According to RPBE on rescaled rev-vdW-DF2 geometries, the Cu_Si defect 2.1 Å beneath the Sc-terminated (010) surface of ScSi (axes c < a < b) (remark: the same calculation in rev-vdW-DF2 missed its lab check on pure metals; run without spin, though it may be magnetic) has an E_f(Cu_Si) with respect to solid Cu and Si of 0.96 eV. According to HSE06 hybrid DFT, ZrRuSi [P-62m] (r2SCAN structure) has a (ρ₀λ)_a, constant mean free path of 47.2 ×10⁻¹⁶ Ω m², a ρλ along the c axis at constant λ of 6.72 ×10⁻¹⁶ Ω m² and a resistivity-mean free path product ρλ in the constant-λ approximation (from the orientationally averaged conductivity) of 15.7 ×10⁻¹⁶ Ω m². According to ωB97X-D3(BJ), gaseous YCl3(AsH3)⁺ (doublet, cation of: (arsine)trichloroyttrium) has a ZPVE of 0.784 eV, a lowest normal-mode frequency (harmonic) of 51 cm^-1 and a maximum harmonic vibrational wavenumber of 2398 cm^-1. According to r2SCAN+rVV10, planar-constrained hexagonal h-ZnO with 16.7% of the cations replaced by Mg (clamped to the wurtzite phase's (0001) plane at 0% biaxial strain, one quasi-random Zn40Mg8O48 cell) (remark: the same calculation in HSE06 missed its lab check) has a computed VBM–CBM gap (counting any defect levels) of 1.89 eV.